Computed values

With HSE06, we obtain for Si_Hf near the interface of amorphous SiO<sub>2</sub> capped with orthorhombic Hf<sub>0.5</sub>Zr<sub>0.5</sub>O<sub>2</sub>(100) (6.3 Å into orthorhombic Hf<sub>0.5</sub>Zr<sub>0.5</sub>O<sub>2</sub> from interface 1, site bonded to 7 O) (remark: one site in one model; shallow levels aren't counted) a thermodynamically stable charge state at E<sub>F</sub> = E<sub>VBM</sub> of orthorhombic Hf<sub>0.5</sub>Zr<sub>0.5</sub>O<sub>2</sub> of 2 e and a most stable charge state for E<sub>F</sub> at the conduction band minimum of orthorhombic Hf<sub>0.5</sub>Zr<sub>0.5</sub>O<sub>2</sub> of -2 e.